With DFT-PBEsol, we obtain for rutile SnO2 (biaxially strained by +2.4% in the (110) plane) a lowest zone-center optical phonon frequency (negative if imaginary) of 124.1 cm-1, a directionally averaged lattice thermal conductivity κ_L at 300 K of 27.77 W/(m·K), a basal-plane (⊥ c) lattice thermal conductivity at T = 300 K of 24.26 W/(m·K), a c-axis κ_lat at 300 K of 34.78 W/(m·K) and a direction-averaged lattice contribution to the thermal conductivity at 300 K with every element isotopically pure of 28.87 W/(m·K). Experimentally, unstrained SnO2 (P42/mnm) has a thermal conductivity of 30.4 W/(m K) (328 K). Experimentally, unstrained SnO2 (rutile, P42/mnm) has a thermal conductivity of 55 W/(m K) (in the basal plane). Experimentally, unstrained SnO2 (tetragonal, P42/mnm) has a thermal conductivity of 51.4 W/(m K) (single crystal, along c, 298 K, laser flash).
With LDA (VWN), we obtain for La2FeSn in R3m, No. 160 (remark: not the ground state) a density of electronic states g(E) within roughly 0.2 eV on either side of the Fermi level of 1.660 states/eV per atom, an average v_F of 1.331 10⁵ m/s, a spin polarisation near the Fermi level of -43.60 % and a max. atomic spin moment m_s of 1.957 μB.
Calculations on Cs2SbO3F in I4mm, No. 107 with PBEsol+D3 yield a ΔE_f of -1.99 eV/atom.
With DFT-HSE06, we obtain for AuAg in P-6m2 a lowest zone-center optical phonon frequency (negative if imaginary) of 103.8 cm-1.
With DFT-PBEsol, we obtain for Zr2CuSn in P4/mmm, No. 123 an orientationally averaged ρλ figure of merit of 10.41 10⁻¹⁶ Ω m², a resistivity–mean free path product in the basal plane of 9.452 10⁻¹⁶ Ω m², a ρλ product along [001] of 13.05 10⁻¹⁶ Ω m², a ν_VRH of 0.346, an aggregate compressional wave velocity V_P of 4.625 km/s and a v_t (polycrystal) of 2.243 km/s.
Calculations on KBaHgBi in F-43m, No. 216 with DFT-HSE06 yield a theoretical band gap of 1.09 eV.
With DFT-HSE06, we obtain for CaMnSi2O6 in R-3, No. 148 (-3% strain along [11-20], no Poisson relaxation) a lowest zone-center optical phonon frequency (negative if imaginary) of 127.9 cm-1.
With MACE-MPA-0 (machine-learned potential), we obtain for Ti4CN2O in P2/m, No. 10 a volume of 9.7 Å³ per atom.
Calculations on InAl3SbAs3 in P3m1 with DFT-HSE06 yield a ΔE_f of -0.43 eV/atom.
With DFT-HSE06, we obtain for IrPt3 in P4/mmm, No. 123 a density of electronic states g(E) within roughly 0.2 eV on either side of the Fermi level of 1.010 states/eV per atom.
With DFT-r2SCAN, we obtain for Ru4NiPdAl4 in Amm2 (-1% uniaxial strain along [001]) a density of electronic states g(E) within roughly 0.2 eV on either side of the Fermi level of 0.995 states/eV per atom, an E_strain of 0.576 meV/atom and a tension-positive uniaxial stress of -1.469 GPa.
Calculations on Na2InAlSe3S in P1, No. 1 with DFT-r2SCAN yield a calculated density of 3.486 g/cm3, an average nearest-neighbor distance of 2.466 angstrom, a lattice parameter a of 6.573 angstrom, a b of 6.642 angstrom, a c of 6.755 angstrom and an average distance from Se to its 4 nearest neighbors of 2.693 angstrom.